MACE-MPA-0 (machine-learned potential) predicts that a (110)-oriented ordered Mg$_{0.5}$Cd$_{0.5}$Se surface (No. 122) (t$_{film}$ = 10.6 Å) has a surface energy γ of 0.36 J/m^2. GGA-PBEsol gives a (11-20)-oriented Al$_{3}$As$_{3}$B$_{2}$P$_{2}$ surface (No. 160) (t$_{film}$ = 3.7 Å) (remark: doubtful: it includes the strain energy of another functional's geometry) a surface energy γ of 0.69 J/m^2. GGA-PBE predicts that a (110)-oriented cubic AsB surface (No. 216) (t$_{film}$ = 5.1 Å) has a surface energy γ of 1.49 J/m^2. GGA-PBEsol gives a (100)-oriented ordered Cd$_{0.4}$Hg$_{0.6}$Se$_{0.2}$Te$_{0.8}$ surface (No. 44) (t$_{film}$ = 4.6 Å) a surface energy γ of 0.18 J/m^2. r²SCAN predicts that a (10-10)-oriented NZr surface (No. 194) (t$_{film}$ = 5.5 Å) (remark: doubtful: it includes the strain energy of another functional's geometry) has a surface energy γ of 1.63 J/m^2. PET-OMat-S (machine-learned potential) gives the (10-10) surface of Pt2Si (P-62m) (22.5 Å film) (remark: doubtful: the cells may differ in a second way, such as a distortion that only some of them made, so their differences needn't come from the stated change) a surface energy γ of 1.36 J/m^2. PET-OMat-S (machine-learned potential) predicts that Co1 Li1 O4 P1(100) surface (I-4, no. 82) (4.8 Å film) has a surface energy γ of 0.55 J/m^2. revPBE gives a (001)-oriented β-BFe surface (No. 62) (t$_{film}$ = 7.9 Å) (remark: doubtful: it includes the strain energy of another functional's geometry) a surface energy γ of 2.52 J/m^2. PET-OMat-S+D3(BJ) (machine-learned potential) predicts that the (110) surface of chalcopyrite CuInS2 (I-42d) (5.8 Å film) has a surface energy γ of 0.67 J/m^2. GGA-PBE predicts that a (110)-oriented GeSiTi surface (No. 22) (t$_{film}$ = 8.4 Å) (remark: doubtful: it includes the strain energy of another functional's geometry) has a surface energy γ of 1.92 J/m^2. GGA-PBEsol gives a (001)-oriented CoGeIrSi surface (No. 4) (t$_{film}$ = 14.3 Å) (remark: doubtful: it includes the strain energy of another functional's geometry) a surface energy γ of 1.81 J/m^2. PET-OMat-S (machine-learned potential) gives a (10-10)-oriented CdSn$_{2}$Te$_{3}$ surface (No. 164) (t$_{film}$ = 11.6 Å) a surface energy γ of 0.22 J/m^2. GGA-PBEsol gives a (001)-oriented AuCuSn surface (No. 139) (t$_{film}$ = 19.2 Å) a surface energy γ of 0.81 J/m^2. SevenNet-0 (machine-learned potential) gives a (110)-oriented CsCl-type IrY surface (t$_{film}$ = 14.3 Å) a surface energy γ of 1.09 J/m^2. PBE+D3(BJ) predicts that a (110)-oriented zinc-blende BiGa surface (t$_{film}$ = 13.4 Å) (remark: doubtful: it includes the strain energy of another functional's geometry) has a surface energy γ of 0.52 J/m^2. PW91 gives a (11-20)-oriented N$_{2}$NbTi surface (No. 187) (t$_{film}$ = 8.9 Å) (remark: doubtful: it includes the strain energy of another functional's geometry) a surface energy γ of 2.74 J/m^2.